First-principles data

We ran PBE0-D4//rev-vdW-DF2 on solid Ga(CH6N2)(Me)3 (CH6N2 has SMILES CNN) (molecular solid, space group: P21/c, formula units per primitive cell: 4) (remark: the same calculation in rev-vdW-DF2 missed its lab check on differences between like compounds; melting and decomposition are ignored; this method overstates metal-organics' vapor pressures, on average over tenfold) and found that its log10 of the 25 °C saturation vapor pressure in Pa is 0.8, its log10 of the 75 °C saturation vapor pressure in Pa is 3.0, its log10 of the 125 °C saturation vapor pressure in Pa is 4.6 and its T_sub(P_vap = 1 Torr) is 326 K.
When solid Cu(C7H10)(C5F7O2) (C7H10 has SMILES C=C(C)C#CCC, C5F7O2 has SMILES O=C(C(F)=C([O-])C(F)(F)F)C(F)(F)F) (molecular solid, space group: P21/c, formula units per primitive cell: 4) is calculated with rev-vdW-DF2 (remark: this method missed its lab check on differences between like compounds; melting and decomposition are ignored; this method overstates metal-organics' vapor pressures, on average over tenfold; this functional's sublimation energies depend on the pseudopotentials), the log10 of the 25 °C saturation vapor pressure in Pa is -0.9, the log10 of the 75 °C saturation vapor pressure in Pa is 1.8, the log10 of the 125 °C saturation vapor pressure in Pa is 3.8 and the T_sub(P_vap = 1 Torr) is 354 K.